compound	symmetry	system	theory	energy of formation [eV per atom]
HfN4Ti2	C2/c	-	r2SCAN meta-GGA	-1.70
CdGa2Sb4Sn	I-4	-	r2SCAN+rVV10	-0.12
Co2Pt	P-3m1	-	r2SCAN meta-GGA	0.01
IrPtSnSiSb	Pc	no spin	r2SCAN+rVV10	-0.55
Au2SiTe5W	P-1	-	r2SCAN+rVV10	-0.04
O5RhSr3	P21/m	-	r2SCAN meta-GGA	-2.33
RhGa3P2	Cm	-	r2SCAN+rVV10	-0.53
CaI4Li4Se	P3m1	-	r2SCAN meta-GGA	-1.53
Ag2InZn	Fm-3m	-	r2SCAN+rVV10	0.02
Mg3Rh2Sb4	P-3m1	-	r2SCAN+rVV10	-0.31
Cu2PtTi	P21/m	-	r2SCAN meta-GGA	-0.44
CoTe5Zn3	P63/mmc	-	r2SCAN+rVV10	-0.17
AgAu2BiO	Imma	-	r2SCAN+rVV10	0.07
Bi2MoO5	P1	-	r2SCAN+rVV10	-1.67
KBiTc2O6	Pmn21	-	r2SCAN+rVV10	-1.66
Cr6Ge5SbTi6	P-62m	-	r2SCAN meta-GGA	-0.39